Computed values

[harmonic transition-state theory on RPBE//rev-vdW-DF2] the reaction CH3OH* + Br* → CH3O* + HBr* on Mo(110) precovered with 5.3 Br per nm², 1.12 nm² cell (remark: the layer rearranges into a higher form than its reference, and a lower one may exist): log10 of the forward rate coefficient in s⁻¹ per surface site at 200 °C, for unit coverages of the reactants = -2.5, log10 of the forward rate coefficient in s⁻¹ per surface site at 300 °C, for unit coverages of the reactants = 0.2, log10 of the forward rate coefficient in s⁻¹ per surface site at 400 °C, for unit coverages of the reactants = 2.0, log10 of the reverse reaction rate per site in s⁻¹ at unit coverages and 300 °C = 7.8